Simulation summary

Formula	Space group	Case	Method	Calculated band gap [eV]	lab value
MgCdS₂	P3m1	on the lattice of MgZnS2	DD-r2SCANH	4.21	-
K₃RbPbP₂	R3m	-	hybrid DFT (HSE06)	0.00	-
BaMgAg₂P₂O₈	P3̄	-	hybrid DFT (HSE06)	4.30	-
Cd₆S₅Te	R3	+1% uniaxial strain along [1-100], other dimensions held	GW (G0W0 from r2SCAN)	1.85	-
AgCu₄NiSn₂	Pm	+2% biaxial strain in the (010) plane	WC	0.00	-
Zn₂Pb₄I₁₁Br	Pm	-	r2SCAN+rVV10	2.19	-
1T-Nb₂CS₂	-	at 1.5 GPa	HSEsol	0.00	Nb2CS2 (MXene) at ambient pressure: band gap 0 eV (a metal, no gap)
yttrium hypocarbide	R3̄m	-	HISS	0.00	band gap 0 eV (metallic, no gap)